We ran ωB97M-V//ωB97X-D3(BJ) (ωB97X-V for some structures) on the gas-phase protolysis Ru(Me-amd)2(CO)2 + (CH3)3CNH2 → Ru((CH3)3CNH)(Me-amd)(CO)2 + HMe-amd (HMe-amd: N,N'-dimethylacetamidine, Me-amd: N,N'-dimethylacetamidinate) and found that its Eckart tunneling factor at the highest transition state (100 °C) is 1, its Eckart tunneling factor at the highest transition state (200 °C) is 1, its Eckart tunneling factor at the highest transition state (300 °C) is 1 and its Eckart tunneling factor at the highest transition state (400 °C) is 1.
When the gas-phase proton-transfer reaction Nb(CH₃O)Cl₄ + CH₃OH → Nb(CH₃O)₂Cl₃ + HCl is calculated with ωB97M-V//ωB97X-D3(BJ), the Eckart tunneling factor at the highest transition state (100 °C) is 1, the Eckart tunneling factor at the highest transition state (200 °C) is 1, the Eckart tunneling factor at the highest transition state (300 °C) is 1 and the Eckart tunneling factor at the highest transition state (400 °C) is 1.